Calculated properties

crystal & case & theory & remark & result \\
\hline
Mo diffusion along the Σ11 (113)[1-10] symmetric tilt grain boundary in fcc Ir & - & r2SCAN meta-GGA & this method missed its lab check & relative energy of substitutional Mo, referenced to the most stable Mo state there 0.00 eV; energy of the Mo–vacancy pair on the Ir lattice sites above the Mo ground-state configuration there 1.45 eV \\
Mo diffusion along the coincidence interface of Ru(0001) with O-terminated α-quartz SiO2(0001) & near-coincidence 13:4 cell, rotated through 13.9°, SiO₂ layer under -0.9% and -0.9% in-plane strain & GGA-PBEsol & the same calculation in r2SCAN missed its lab check; an idealized interface & relative energy of substitutional Mo, referenced to the most stable Mo state there 0.00 eV; energy of the Mo–vacancy pair on the Ru lattice sites above the Mo ground-state configuration there 0.58 eV \\
diffusion of Mo along the fcc Rh Σ5 (210)[001] symmetric tilt GB & - & GGA-PBEsol & the same calculation in r2SCAN missed its lab check & relative energy of substitutional Mo, referenced to the most stable Mo state there 0.00 eV; energy of the Mo–vacancy pair on the Rh lattice sites above the Mo ground-state configuration there 1.18 eV; relative energy of the Mo interstitial or interstitialcy, referenced to the most stable Mo state there 1.23 eV \\
Mo transport along the coincidence interface of Ir(111) with SiO₂(0001) (α-quartz, O-terminated) & near-coincidence 13:4 cell, rotated through 13.9°, SiO₂ layer under -0.4% and -0.4% in-plane strain & RPBE & the same calculation in r2SCAN missed its lab check; an idealized interface & relative energy of substitutional Mo, referenced to the most stable Mo state there 0.00 eV; energy of the Mo–vacancy pair on the Ir lattice sites above the Mo ground-state configuration there 0.28 eV \\